First-principles data

Within r2SCAN, Pd20Te7 [R-3] is found to have a density of 10.80 g/cm³, an energy relative to competing phases of 0 meV atom⁻¹, a cohesive energy per atom of 3.91 eV per atom and a D(EF) of 0.47 per eV per atom.